We ran rev-vdW-DF2 on Pt in place of one Ti atom 2.2 Å below the TiN(100) surface (remark: run without spin, though it may be magnetic) and found that its Pt z-coordinate relative to the top atoms of the clean slab (positive towards vacuum) is -1.44 angstrom, its off-centre displacement of the platinum atom is 0.76 angstrom, its Pt–N NN distance is 2.02 angstrom, its Pt–Ti NN distance is 2.54 angstrom, its Bader effective charge of Pt is 0.04 e and its maximum host-atom displacement is 0.58 angstrom.